According to PBEsol, FeRuSr2O6 (space group P4/mmm, no. 123) has a magnetic moment of 0.5 μB per atom.

At the PBE+D3(BJ) level, ReMo2NbS8 (space group P-6m2, no. 187) (-2.25% biaxial strain in the (0001) plane) shows a magnetic moment of 0.0 μB per atom.

At the WC level, PtCo (space group Pm-3m, no. 221) shows a magnetic moment of 1.1 μB per atom. Measurements on PtCo (tetragonal, P4/mmm) find a saturation moment per atom of 1.18 μB (low temperature).

At the PBE+U level, LuSbV2O8 (space group I-4m2, no. 119) shows a magnetic moment of 0.0 μB per atom.